Computed values

| Compound | Case | Theory | Remark | Core-level Rh 3d5/2 binding energy (from the Fermi level, calibrated to one measured line) [eV] | Core-level Rh 3d5/2 binding-energy shift (relative to the substrate's own line) [eV] | Initial-state part of the Rh 3d5/2 shift (relative to the substrate's own line) [eV] | Final-state (screening) part of the Rh 3d5/2 shift (relative to the substrate's own line) [eV] |
|---|---|---|---|---|---|---|---|
| bare Rh(111) surface | surface Rh atom (bonded to 9 Rh, and to O of the adsorbate; level with the adsorbate-free surface's top heavy atom; one of 3 alike) beside the adsorbed product of the step H2O → OH* + H* (H2O dissociates at a bond to H), coverage 1.01 per nm² | r2SCAN ΔSCF on r2SCAN+rVV10 geometries | the product may have lower forms | 306.93 | -0.29 | -0.33 | 0.04 |